Computed values

Cu in Fm-3m, in biaxial tension in (100), equal strains in the plane, free along its normal by r2SCAN meta-GGA → length of the most stretched Cu–Cu bond at 8% biaxial strain 2.729 angstrom